Calculated properties

1. trigonal scandia(0001) slab (space group P-3m1, #164), 5.6 Å film: PBE (remark: doubtful: it includes the strain energy of another functional's geometry) surface energy γ 0.4 J/m²
2. MgAg3, (100)-oriented film, about 8 Å thick, with Zn for the outermost Mg: PBEsol E_vac − EF 4.4 eV
3. orthorhombic GeSc2SeTe3 (space group Imm2, #44): PBEsol E_f -0.9 eV per atom
4. Ca4Sb2Se (space group P-6m2), (11-20) surface, 9.9 Å film: PBEsol surface energy γ 0.5 J/m²
5. orthorhombic TaWMo2(010) slab (space group Cmm2, #35), 6.8 Å film: EAM (force field) surface energy γ 2.2 J/m²
6. rhombohedral ordered In0.5Ga0.5AlO3 (space group R3, #146), neutral In vacancy (V_In), 40-atom cell: PBE average outward movement of the atoms coordinating the defect site 0.105 Å, largest displacement magnitude among host-lattice atoms 0.234 Å
7. Pt3Ge2 (space group Cmcm), Bi substituting for Ge (7-fold site), 25% Bi: PBEsol (remark: doubtful) length of lattice vector a 3.473 Å
8. In4Ga3AlN8 (space group P-4), neutral N vacancy (next to 1 Al, 2 Ga and 1 In), 32-atom cell, from the pure elements: PET-OMat-S+D3(BJ) (machine-learned potential) ΔEf 2.7 eV
9. rhombohedral AgCrTe2 (space group R3m, #160), neutral Te vacancy (V_Te) (4-fold site), 28-atom cell: r2SCAN total spin moment ms of the cell 23 Bohr magnetons, largest local magnetic moment (spin contribution) 3.525 Bohr magnetons
10. tetragonal niobium phosphide (space group I4_1md, #109), Zr substituting for Nb (Zr_Nb), 1 in 18: PBE substitution energy -0.3 eV
11. cadmium tin phosphide chalcopyrite(110) slab, 6.3 Å film: optB88-vdW surface energy γ 0.8 J/m²
12. monoclinic ordered CdSe0.5Te0.5 (space group P2, #3), neutral Se vacancy (V_Se) (site 2 of 2), 24-atom cell, from the pure elements: LDA ΔEf 2.7 eV
13. Ba2SrSi6 (space group P-1), neutral Sr interstitial, 36-atom cell, from the pure elements: MACE-MPA-0 (machine-learned potential) ΔEf 2.9 eV
14. orthorhombic ordered HfSi0.5Ge0.5 (space group Pmmm, #47): PBE length of lattice vector a 3.928 Å, unit-cell parameter b 3.787 Å, lattice parameter c 4.939 Å, ρ_calc 10.35 g/cc, avg. NN distance rNN 2.728 Å, average distance from Hf to its 12 nearest neighbors 2.998 Å
15. GeSb2Te4 (space group R3m), neutral Sb-on-Ge antisite, 28-atom cell: rev-vdW-DF2 average outward movement of the atoms coordinating the defect site 0.098 Å, largest displacement magnitude among host-lattice atoms 0.129 Å
16. rock-salt silver(I) bromide, Hg substituting for Ag (Hg_Ag), 1 in 16: PBEsol substitution energy 0.4 eV